Simulation summary

compound; case; functional; remark; result
reaction CH3C(CH2)C(CH3)CH3* → dmbd* + H* on Ru(0001); dmbd: 2,3-dimethylbutadiene; RPBE//rev-vdW-DF2; -; barrier height from the adsorbed reactant to the transition state 0.31 eV
reaction Mo((CH3)3CN)2Cl2* → Mo((CH3)3CN)Cl2* + (CH3)3CN* on Mo(110); -; rev-vdW-DF2; "this method missed its lab check; the barrier may be far too high, as the path may not begin at the reactant's lowest pose; it probably has a faster way to split; further bonds break past the saddle"; "barrier height from the adsorbed reactant to the transition state 0.43 eV; transition-state energy relative to the gas-phase reactant -5.10 eV"